DFT results

CCSD(T)//ωB97X-D3(BJ) run on gas-phase reaction e + Ga(OH) → OH⁺ + Ga + 2e (remark: not checked against measurements) finished: thermochemical onset at 0 K = 17.63 eV
DFT (r2SCAN) run on amorphous 2:2:1 indium-gallium-zinc oxide, In atom (bonded to 6 O at 2.06 to 2.43 Å), defect-free, quenched sample 6 (remark: such values missed their lab check, which had only other elements; a learned potential made the glass) finished: ¹¹⁵In C_Q = -276 MHz, quadrupolar asymmetry = 0.47
harmonic transition-state theory on RPBE//rev-vdW-DF2 run on elementary step SiH3F* → SiH2F* + H* on the Si-terminated (011) surface of IrSi (axes b < a < c) (remark: it probably has a faster way to split; DFT didn't follow the whole path; the saddle is mainly another motion than the bond's breaking) finished: log10 of the reverse rate coefficient in s⁻¹ per surface site at 300 °C, for unit coverages of the reacting species = 0.9, log10 of the reaction probability per gas-surface collision at 300 °C = -4.6
transition-state theory on ωB97M-V//r2SCAN+rVV10 run on a-Al2O3 slab with 7.2 surface OH per nm², reaction Mo(CO)6 → Mo(CO)5* + CO at a full inhibitor layer of aniline (bound by aniline + OH* → C6H6N* + H2O; 4.5 per nm²), 1.11 nm² cell, gas at 10 Pa (remark: not checked against measurements; from a constrained structure, not a true saddle; one patch of a glass that a learned potential made; the final products' energy is unknown; the slab has a lower form; with estimated vibrations) finished: log10(r_net / s⁻¹) per site at 150 °C, competing reactions neglected = -87.8, log10(r_net / s⁻¹) per site at 250 °C, competing reactions neglected = -71.1, log10(r_net / s⁻¹) per site at 350 °C, competing reactions neglected = -59.7
HSE06 (partly with r2SCAN force constants) + T-matrix and Boltzmann transport run on c-boron nitride, ruthenium substituting for boron (RuB), charge +1, no free-carrier scattering, 1e20 defects/cm³ (remark: the same calculation in r2SCAN missed its lab check on dopants that give free carriers; the defect's scattering is probably a little low; from a small supercell, whose images affect the defect strongly) finished: average inverse relaxation time for phonon-defect scattering at 3 THz (force-constant change ΔK only) = 0.15 ns⁻¹, average inverse relaxation time for phonon-defect scattering at 4 THz (force-constant change ΔK only) = 0.52 ns⁻¹, average inverse relaxation time for phonon-defect scattering at 6 THz (force-constant change ΔK only) = 3.7 ns⁻¹, average inverse relaxation time for phonon-defect scattering at 8 THz (force-constant change ΔK only) = 21 ns⁻¹, average inverse relaxation time for phonon-defect scattering at 12 THz (force-constant change ΔK only) = 240 ns⁻¹, average inverse relaxation time for phonon-defect scattering at 16 THz (force-constant change ΔK only) = 110 ns⁻¹
scalar-relativistic r2SCAN run on isolated neutral He–Pb diatomic system, lowest electronic state found, spin-unrestricted finished: ⟨S²⟩(R = 0.8 Å) = 2.01, ⟨S²⟩(R = 0.9 Å) = 2.01, ⟨S²⟩(R = 1 Å) = 2.01, ⟨S²⟩(R = 1.1 Å) = 2.01, ⟨S²⟩(R = 1.2 Å) = 2.01, ⟨S²⟩(R = 1.3 Å) = 2.01
B2GP-PLYP-D3(BJ)//ωB97X-D3(BJ) run on the gas-phase dissociative electron attachment e⁻ + RuO2 → RuO⁻ + O (remark: not checked against measurements; spin-contaminated) finished: thermochemical onset at 0 K = 4.40 eV
r2SCAN+rVV10 run on amorphous SiO2 with 4.1 OH per nm², reaction O-H* + O-Si(nPr)Cl2* → (O)2Si(nPr)Cl* + HCl (later ligand exchange; following O-H* + Si(nPr)Cl3 → O-Si(nPr)Cl2* + HCl; the grafted Si is bonded to one O of the surface), 1.45 nm² cell (remark: one patch of a glass that a learned potential made) finished: transition-state interatomic distance of the H–Cl bond made in the reaction = 1.87 Å, transition-state interatomic distance of the Si–O bond made in the reaction = 1.79 Å, transition-state interatomic distance of the H–O bond made in the reaction = 1.23 Å, TS bond length of the shorter of the two O–H bonds that are cleaved = 1.03 Å, R(O-H) in the transition-state geometry, longer of the two bonds broken = 1.19 Å, TS bond length of the Si–Cl bond that is cleaved = 2.50 Å
DFT (PBEsol) run on wurtzite AlN [P63mc], interstitial Cr, in the lowest form on its migration path (remark: not checked against measurements) finished: relaxation volume in charge state 0 = 7.4 Å3
ωB97M-V/SMD//B3LYP-D4 run on the aqueous cleavage of the Si-N bond of Si(OH)3-NHSiH3 (a cluster model of silicon nitride) by water (helped by ethylenediamine), 3 further explicit waters, etchant at 1 mol/L, an alternative to the lowest path found, associative path (remark: this method missed its lab check; ωB97M-V's Si-N barriers are far below those from measured etch rates) finished: effective activation Gibbs energy at 25 °C (maximum rise above the lowest preceding minimum, reactants included) = 73.6 kJ/mol
ωB97M-V/SMD//B3LYP-D4 with no outer waters run on aqueous-phase [Ru(CN)(H2O)5]2+, octahedral, doublet, ligand bound by 1 C; ligand, in any protonation state: cyanide finished: ε_HOMO = -10.321 eV, LUMO energy level (E_LUMO, potentially a diffuse state) = -1.667 eV, solvation free energy (continuum model) = -1048.0 kJ/mol, molecular dipole moment referenced to the center of mass = 14.93 D
B2GP-PLYP-D3(BJ)//ωB97X-D3(BJ) run on the gas-phase dissociative ionization e⁻ + Me2SO → CH3S(O)CH2⁺ (rearranged) + H + 2 e⁻, parent molecule: dimethyl sulfoxide (remark: not checked against measurements) finished: thermochemical onset at 0 K = 11.46 eV